DFT results

When Ba3AgTe2O9 (P-3m1) is calculated with r²SCAN, the first-neighbor distance r(Te–O) is 1.91 angstrom, the first-neighbor distance r(Ag–O) is 2.32 angstrom and the first-neighbor distance r(Ba–O) is 2.93 angstrom.
We ran r²SCAN+rVV10 on BiPSb$_{2}$Sr$_{6}$ (P2$_{1}$/c, No. 14) and found that its first-neighbor distance r(Sr–P) is 2.97 angstrom, its first-neighbor distance r(Sr–Bi) is 3.24 angstrom and its first-neighbor distance r(Sr–Sb) is 3.30 angstrom.
When C$_{12}$H$_{8}$B$_{2}$Br$_{2}$O$_{2}$ (P2$_{1}$/c, No. 14) is calculated with r²SCAN+rVV10, the first-neighbor distance r(H–O) is 0.97 angstrom, the first-neighbor distance r(C–H) is 1.08 angstrom, the first-neighbor distance r(B–O) is 1.36 angstrom, the minimum C–C interatomic distance is 1.39 angstrom and the first-neighbor distance r(C–Br) is 1.93 angstrom.
When InLa$_{2}$Pd$_{2}$ (P4/mbm, No. 127) is calculated with r²SCAN, the minimum Pd–Pd interatomic distance is 2.86 angstrom, the first-neighbor distance r(La–Pd) is 2.95 angstrom and the first-neighbor distance r(Pd–In) is 3.13 angstrom.